First-principles data

SiH on Rh(111), supercell area of 1.01 nm² by r2SCAN+rVV10//rev-vdW-DF2 (remark: the surface itself rearranges; the slab's lower magnetic state isn't used) -> adlayer formation energy per adsorbate at 11.9/nm², with gaseous SiH4 and H2 as reference states -1.69 eV
H-terminated Si0.5Ge0.5(100)-(2×1) (one H per dimer atom), PCl3 adsorbed, lateral cell area 1.22 nm², under 10 Pa of gas by transition-state theory on rev-vdW-DF2//r2SCAN+rVV10 (remark: not checked against measurements; one random arrangement of the alloy) -> log10 of the equilibrium site occupancy (fraction of sites) by the intact molecule at 250 °C, neglecting reactions -9.5
Si(100)-(2×1):Cl (one Cl on each dimer atom) with 5.1 Cl per nm² replaced by F, removal of one surface atom as SiF2(g), 1.18 nm² supercell by rev-vdW-DF2//r2SCAN+rVV10 (remark: not checked against measurements; an upper bound) -> removal energy at the easiest site found, with any ligands taken from the surface 4.16 eV
amorphous In-Ga-O with In:Ga = 1:5, O atom (bonded to 1 In and 2 Ga; 3.40 Å from the defect) at an O vacancy (charge +2; the missing O was bonded to 3 Ga; nearest metals Ga at 2.1 Å, Ga at 2.6 Å, Ga at 2.7 Å, Ga at 3.1 Å and Ga at 3.4 Å) by DFT-r2SCAN (remark: not checked against measurements; a learned potential made the glass; includes a lasting rearrangement of the glass; without the cell's charged background, about 0.2 eV higher per unit of positive charge; with the core hole its sign may differ) -> initial-state O 1s core-level binding energy shift relative to the O average in the defect-free film 0.12 eV, initial-state O 1s core-level binding energy shift relative to the same atom in the defect-free structure 0.14 eV